Computed values

bare amorphous InGaZnO4 substrate, surface In atom (bonded to 3 O, and to C of the adsorbate; 0.6 Å below the adsorbate-free surface's top heavy atom) beside reacted AlMe3 (split into C2H6Al (on O and Zn) and CH3 (on In)), 0.86 nm⁻² coverage by HSE06 ΔSCF on r2SCAN+rVV10 geometries (remark: its lab check passed, but had no case like this; one small patch, and a learned potential made the glass; its calibration, in a metal, may not carry over; other products may be lower) => In 3d5/2 core-electron binding energy (CEBE) from the adsorbate-free substrate's vacuum level on a scale anchored to one measured line 450.13 eV
a-SiO2 (4.1 OH/nm²), reaction O-H* + HfI4 → O-HfI3* + HI, A = 1.45 nm² per cell by ωB97M-V//r2SCAN+rVV10 (remark: not checked against measurements; one patch of a glass that a learned potential made; the slab has a lower form) => reaction energy before product desorption, relative to the separated reactants -1.09 eV, reaction energy to the fully separated products, referenced to the separated reactants -0.80 eV, desorption energy E_des of the gas-phase product 0.30 eV